Simulation summary

| Compound | Case | Functional | Remark | Result |
|---|---|---|---|---|
| antipolar orthorhombic Pbca ZrO₂ | εxx = εyy = +2% referred to the polar phase's (011) plane, this phase's own lowest-energy orientation | r2SCAN+rVV10 | - | effective coordination number of zirconium 6.8; average bond length of Zr 2.166 Å; effective coordination number of oxygen 3.4; average bond length of O 2.164 Å |
| SrZrO₃ (perovskite, 8 f.u.) with Ga-for-Zr substitution (×2) and O vacancy (×1) | most stable configuration found, relaxed to zero stress, Amm2 symmetry | r2SCAN+rVV10 | not checked against measurements | Zr effective coordination number 6; maximum displacement of zirconium atoms from their ideal sites 0.03 Å; average Ga bond length 1.937 Å; length of the shortest bond to any gallium atom 1.864 Å; Ga effective coordination number 4.9; maximum displacement of gallium atoms from their ideal sites 0.17 Å |
| layered hexagonal (held flat) Al0.75Sc0.25N with Mg on 2.08% of the cation sites and Zr on 2.08% of the cation sites | stress-free, one quasi-random Al34Sc12ZrMgN48 cell | r2SCAN+rVV10 | - | effective coordination number of zirconium 4.9; average bond length of Zr 2.093 Å; effective coordination number of nitrogen 4.5; average bond length of N 2.002 Å |